Compound; Symmetry; Case; Functional; Remark; Result; lab value
MgPt3O6; Cmmm, orthorhombic; -; r²SCAN; -; formation enthalpy -1.13 eV atom⁻¹; -
Rb3Sc3PoSe5; Cm, monoclinic; -; r²SCAN; -; net magnetization 0.00 Bohr magnetons per atom; -
PtGaSe; P213; (100) surface; r²SCAN; -; meta-GGA (r2SCAN) adsorption energy for *H -0.12 eV; -
SiSe2; I41/acd, tetragonal; -; r²SCAN; -; formation enthalpy -0.51 eV atom⁻¹; SiSe2 (phase not stated): formation enthalpy -177.6 kJ/mol (single crystal, 298.15 K, fluorine combustion calorimetry)
Pd4Si(010) slab; Cmmm, orthorhombic; -; r²SCAN; -; electron work function 4.80 eV; -
CsLiO; Cmce, orthorhombic; -; optB86b-vdW; -; formation enthalpy -1.55 eV atom⁻¹; -
AuAl2Te4; P-3m1, trigonal; -; RPBE; on (0001); "E_pzc from RPBE -0.94 V; double-layer capacitance (RPBE) 9.5 μF/cm²"; -
Cs3Ba5Pt4Zn3C12P; P3m1, trigonal; treated as non-magnetic; r2SCAN+rVV10; -; theoretical energy band gap 0.00 eV; -
Ni3ZnGa2; P-3m1; -; r²SCAN; -; bulk elastic modulus 174 GPa; -
HgAu2SiTe4; P-4; -; r2SCAN+rVV10; -; "elastic shear modulus 7 GPa; Young's modulus 20 GPa"; -
Rb6Fe6SnSi17O48; P1; -; r2SCAN+U; -; bulk elastic modulus 53 GPa; -
K2ZnO2(121) slab; Ibam, orthorhombic; -; r2SCAN+rVV10; -; surface energy 0.58 J m⁻²; -